Simulation summary

ordered HfSe1.8Te0.2 in P3m1, substitutional antimony impurity at the selenium site (Sb_Se) (site 1 of 9), site fraction 1/27; optB88-vdW (remark: doubtful: it includes the strain energy of another functional's geometry); energy of substitution: 2.7 eV
B3Mo5 in Fmmm, substitutional carbon impurity at the boron site (C_B) (10-fold site), site fraction 1/12; SG4; energy of substitution: 2.0 eV
tetragonal O4V2Zn, substitutional magnesium impurity at the vanadium site (Mg_V), site fraction 1/8; r2SCAN (remark: doubtful: it includes the strain energy of another functional's geometry); energy of substitution: -0.7 eV
CrB-type YSi in Cmcm, As substituting for Si, 1 in 16; OFR2 (remark: doubtful: it includes the strain energy of another functional's geometry); energy of substitution: -0.6 eV
La3RuTe2 in I4/mmm, Ba substituting for La (6-fold site), 1 in 15; MS-PBEl (remark: doubtful: it includes the strain energy of another functional's geometry); energy of substitution: 0.7 eV
BaIrGe3 in I4mm, Sb substituting for Ge (4-fold site), 1 in 15; HSE06; energy of substitution: -0.2 eV
CdCl3Fr in Pm-3m, substitutional lithium impurity at the cadmium site (Li_Cd), site fraction 1/8; r2SCAN; energy of substitution: 0.8 eV
InGaAsSb in P3m1, Pb substituting for In, 1 in 9; r2SCAN (remark: doubtful); energy of substitution: 1.2 eV